{"formula": "CaYSeS", "sg": "R3m", "xc": "SevenNet-0 (machine-learned potential)", "lowest optical phonon frequency at Γ (imaginary shown as negative) [1/cm]": 124.6}
{"formula": "SnGe₇SeTe₇", "sg": "Cm", "xc": "PET-OMat-S (machine-learned potential)", "lowest optical phonon frequency at Γ (imaginary shown as negative) [1/cm]": 37.38}
{"formula": "Hf2OsAl3", "sg": "P63/mmc", "xc": "MACE-MPA-0 (machine-learned potential)", "lowest optical phonon frequency at Γ (imaginary shown as negative) [1/cm]": 57.65}
{"formula": "Hg₃SnPb₂As₃Sb₃", "sg": "Cm", "xc": "PET-MAD-S 1.6 (machine-learned potential)", "lowest optical phonon frequency at Γ (imaginary shown as negative) [1/cm]": 25.03}
{"formula": "LaY₂O₄I", "sg": "P4/mmm", "xc": "MACE-MPA-0 (machine-learned potential)", "lowest optical phonon frequency at Γ (imaginary shown as negative) [1/cm]": -28.20}
{"formula": "ZrCdAl₂", "sg": "P4/mmm", "xc": "HSE", "lowest optical phonon frequency at Γ (imaginary shown as negative) [1/cm]": 125.3}
{"formula": "AgGe2As3", "sg": "Imm2", "xc": "PET-OMat-S (machine-learned potential)", "lowest optical phonon frequency at Γ (imaginary shown as negative) [1/cm]": 43.72}
{"formula": "SbGaF6", "sg": "R-3", "xc": "SevenNet-l3i5 (machine-learned potential)", "lowest optical phonon frequency at Γ (imaginary shown as negative) [1/cm]": 91.94}
{"formula": "tetragonal CHN", "sg": "I4mm", "case": "at 0.5 GPa", "xc": "rVV10", "lowest optical phonon frequency at Γ (imaginary shown as negative) [1/cm]": 232.3}
{"formula": "Sn₃Pb₂Si", "sg": "P3m1", "xc": "PET-OMAD-S (machine-learned potential)", "lowest optical phonon frequency at Γ (imaginary shown as negative) [1/cm]": 13.68}
{"formula": "V₂CrMn₃", "sg": "R3̄m", "xc": "r²SCAN", "lowest optical phonon frequency at Γ (imaginary shown as negative) [1/cm]": 166.2}
{"formula": "Ta₂FeIr₂NiZn₂", "sg": "P4̄m2", "xc": "PET-OMat-S (machine-learned potential)", "lowest optical phonon frequency at Γ (imaginary shown as negative) [1/cm]": 101.5}
{"formula": "La₂C₂P₄ClF", "sg": "Pm", "xc": "PET-MAD-S 1.6 (machine-learned potential)", "remark": "doubtful: it relaxed to a cell whose proportions differ from the given one's by over 8%", "lowest optical phonon frequency at Γ (imaginary shown as negative) [1/cm]": 57.56}
{"formula": "CdSnMg₂O₄", "sg": "Pmm2", "xc": "MACE-MPA-0 (machine-learned potential)", "lowest optical phonon frequency at Γ (imaginary shown as negative) [1/cm]": 34.90}
{"formula": "Fe₂PtCoNi₄", "sg": "P4/mmm", "xc": "LDA", "lowest optical phonon frequency at Γ (imaginary shown as negative) [1/cm]": 125.3}
{"formula": "BaNbF₆", "sg": "Fm3̄m", "xc": "PET-MAD-S 1.6 (machine-learned potential)", "lowest optical phonon frequency at Γ (imaginary shown as negative) [1/cm]": -44.30}